First-principles data

We ran r2SCAN+D3(BJ) on cubic AlLaO3 [Pm-3m, #221] (+1.5% strain applied along the [110] axis) and found that its calculated band gap is 3.86 eV. When unstrained AlLaO3 (amorphous) is measured, the band gap is 5.6 eV.

We ran PBEsol on orthorhombic Ba2O9SrZr3 [Cmmm, #65] (external pressure of 20 GPa) and found that its lattice constant a is 5.714 Å, its lattice constant b is 17.11 Å, its lattice constant c is 4.035 Å, its density is 6.565 g/cm³, its mean distance to the nearest neighbour is 2.176 Å and its mean distance from the Zr site to its 6 nearest neighbours is 2.018 Å.

When tetragonal Mn5Ni2Pt3 [P4/mmm, #123] is calculated with AM05, the magnetic moment is 2.13 μB/atom.

When Pb3ZrTi2O9 [Cm] is calculated with LDA, the calculated band gap is 2.06 eV.